DFT results

crystal  space group  system  method  remark  result  expt.
InSSe2Y  Cm  -  AK13  -  calculated E_gap 1.5 eV  -
Ni2Ti13  P-1  -  hybrid DFT (HSE06)  doubtful: it includes the strain energy of another functional's geometry  E_form -0.1 eV atom⁻¹  -
CaZrO3  Cmcm  -  DFT-PBEsol  without LO-TO splitting  maximum zone-center phonon frequency (no LO-TO splitting) 709 cm^-1  -
SiP2O7  P21/c  Bi substituting for Si, 1 in 4  DFT-PBEsol  -  calculated largest Eg near the Fermi energy 3.533 eV; calculated highest occupied to lowest unoccupied eigenvalue gap 0.000 eV  -
Br2Cl4KMoRb  C2  -  hybrid DFT (HSE06)  -  total magnetic moment per atom 0.2 μ_B/atom  -
TaW6  I4/mmm  (101) facet, 9.4 Å film  hybrid DFT (HSE06)  -  calculated E_gap 0.0 eV  -
NaLa2NbO6  R3  neutral Nb-on-La antisite (site 2 of 2), 30-atom cell  hybrid DFT (HSE06)  -  calculated largest Eg near the Fermi energy 2.562 eV; calculated highest occupied to lowest unoccupied eigenvalue gap 1.839 eV  -
Be2N3P  Cmc2_1  substitutional Se on the N site (next to 3 Be and 1 P), 1 in 18  mBEEF  doubtful: it includes the strain energy of another functional's geometry  substitution energy E_sub 7.1 eV  -
As4PSe3Y8  R-3m  neutral P-on-As antisite (site 1 of 2), 32-atom cell  DFT (LDA)  -  electronic density of states near the Fermi level (within about 0.4 eV) 0.295 states/eV per atom  -
MoReS2Te2  Imm2  (110) surface, 15.0 Å film  DFT (r2SCAN)  -  ⟨dNN⟩ 2.477 Å; z_max − z_min of the slab's atomic positions 14.48 Å; separation of the closest pair of atoms 2.281 Å  -
Co3Pt5  P4/mmm  -  MACE-MPA-0 (machine-learned potential)  -  E_form -0.1 eV atom⁻¹  -
SSb6Te8  Cm  -  HSE06+D3  -  cell volume per atom 31 Å^3/atom  -
ScAs (scandium arsenide)  -  (001) film, about 14 Å thick  DFT-PBEsol  -  work function Φ 4.4 eV  -
ordered Cs0.25Rb0.75BaAs0.5Sb0.5  I4mm  -  GW (G0W0 from HSE06)  -  calculated E_gap 1.5 eV  -
Cl4Cs2O2Os  I4/mmm  -  r2SCAN+rVV10  -  calculated minimum direct energy gap 1.832 eV  -
CsCl-type ruthenium aluminide  -  -  v2-sregTM  -  n at 193 nm 2.762; absorption index k at 193 nm 0.973  -
L12 GeNi3  -  substitutional Ag on the Ge site, 1 in 8  DFT (r2SCAN)  -  substitution energy E_sub 2.4 eV  -
Cs2ThI6  -  (111) film, about 14 Å thick (on the ordered crystal's own axes)  DFT-PBEsol  -  cell parameter a 8.409 Å; ⟨dNN⟩ 3.260 Å; z_max − z_min of the atomic positions 10.36 Å  -
ordered Mg0.5Cd0.5S  P-4m2  (100) facet, 6.1 Å film  DFT (r2SCAN)  -  ionization potential (IP) 6.1 eV  -
SrHf14Si9  C2/m  middle pair  HISS  -  electronic density of states near the Fermi level (within about 0.4 eV) 0.387 states/eV per atom  -
Hf2Si  I4/mcm  -  DFT (r2SCAN)  -  electronic density of states near the Fermi level (within about 0.4 eV) 0.395 states/eV per atom  -
AuIrTi  -  (100) film, about 13 Å thick (on the ordered crystal's own axes), with Ag for the outermost Au  hybrid DFT (HSE06)  -  calculated E_gap 0.0 eV  -
Ga2Ir2Ta2Zr  R-3m  neutral Ir-site vacancy, 28-atom cell  r2SCAN+SOC  -  electronic density of states near the Fermi level (within about 0.4 eV) 0.484 states/eV per atom  -
CoCu4Ni  P3m1  (11-20) facet, 7.5 Å film  AM05  -  total magnetic moment per atom 0.4 μ_B/atom  -
MoCo5  P-62m  -  vdW-DF2  -  electronic density of states near the Fermi level (within about 0.2 eV) 1.183 states/eV per atom; spin polarization P close to the Fermi level -19.48 %; highest spin moment of any atom 0.860 Bohr magnetons  -
YPtAg2  I4/mmm  -  r2SCAN+SOC  -  electronic density of states near the Fermi level (within about 0.2 eV) 0.312 states/eV per atom; Fermi velocity averaged over the Fermi surface 6.150 10⁵ m/s  -
Co2Fe  P4/mmm  neutral Fe-site vacancy, 24-atom cell  DFT-PBEsol  -  electronic density of states near the Fermi level (within about 0.4 eV) 0.973 states/eV per atom; spin polarization P close to the Fermi level -63.87 %; total spin magnetic moment of the cell 46.14 Bohr magnetons; highest spin moment of any atom 2.722 Bohr magnetons  -
ScPdSn  P-62c  neutral Sn vacancy, 36-atom cell, from the pure elements  AM05  doubtful: it includes the strain energy of another functional's geometry  E_f 2.9 eV  -
ordered Hf0.75Ti0.25SSe  -  substitutional Cl on the S site (site 4 of 4) in a sheet, 1 in 12  r2SCAN+rVV10  doubtful  total spin magnetic moment of the cell 0.989 Bohr magnetons; highest spin moment of any atom 0.250 Bohr magnetons  -
AuNbTi  P4/nmm  -  DFT (r2SCAN)  -  E_form -0.3 eV atom⁻¹  -
Au2Sn3  P6_3/mmc  (0001) facet, 6.6 Å film  rev-vdW-DF2  -  work function Φ 4.2 eV  -
SnS2 (tin disulfide)  I-42d  (110) facet, 6.1 Å film  hybrid DFT (HSE06)  -  electron affinity 5.0 eV  SnS2 (P-3m1): electron affinity = 4.24 eV